When one Cl2 molecule on free-standing monolayer h-BN with a triangular nine-atom hole (six B and three N) whose 9 rim atoms each carry one H (in its physisorption well) is calculated with r2SCAN+rVV10, the calculated gap between the filled and empty levels at Γ (in a periodic sheet of 96 atoms) is 1.95 eV.